Simulation summary

Li4Mg2GeSi3Te4S8 in P1
functional: derived from HSE06, and from the study of doping limits (r2SCAN, against HSE06's band edges)
energy difference between the n-type and p-type doping limits: 0.42 eV

A15 Nb₃Ge (111)
functional: r²SCAN
WF: 3.8 eV

InMg₅KO₇ in P2/m
functional: r2SCAN+rVV10
volume per atom: 11 Å³ per atom

Cu₃Tb₇Te₁₂ in P1
functional: r2SCAN+rVV10
remark: 4f moments left out
net spin moment: 0.0 Bohr magnetons per atom